{"compound": "ordered Ta₀.₂₅Nb₀.₇₅N", "space_group": "Amm2, no. 38", "system": "neutral niobium vacancy (site 3 of 3), 24 atoms per supercell, pure elements as reference", "method": "GGA-PBEsol", "ΔE_f [eV]": 3.69}
{"compound": "Sc₄Pd₂CuGa", "space_group": "R3̄m, no. 166", "system": "neutral antisite palladium on the scandium sublattice (8-fold site), 32 atoms per supercell, pure elements as reference", "method": "HSE", "remark": "doubtful: it includes the strain energy of another functional's geometry", "ΔE_f [eV]": 0.29}
{"compound": "BiCrF₆", "space_group": "R3̄, no. 148", "system": "neutral antisite bismuth on the chromium sublattice, 32 atoms per supercell, pure elements as reference", "method": "r²SCAN", "remark": "doubtful", "ΔE_f [eV]": 2.57}
{"compound": "Y₂Pd₃CuGa₄", "space_group": "P4̄m2, no. 115", "system": "neutral antisite yttrium on the palladium sublattice (4-fold site), 30 atoms per supercell, pure elements as reference", "method": "BEEF-vdW", "remark": "doubtful: it includes the strain energy of another functional's geometry", "ΔE_f [eV]": 1.96}